Simulation summary

Compound, Space group, Theory, Result
Al1 As1 Bi1 Ga1, #160, PET-OMat-S (machine-learned potential), isotropic shear modulus μ (Hill approximation) 25.51 GPa; Young's modulus E in the Hill approximation 64.32 GPa; C11 79.68 GPa; C12 27.05 GPa; C13 24.54 GPa; C33 91.52 GPa
Al7InGa2P10, Pm, MACE-MPA-0+D3(BJ) (machine-learned potential), isotropic shear modulus μ (Hill approximation) 41.38 GPa; Young's modulus E in the Hill approximation 108.3 GPa; ω_max(Γ) of the simulation cell 464.6 cm⁻¹; ΔE_mix vs. R3m In4GaP5 and R3m Al4GaP5 7.182 meV per atom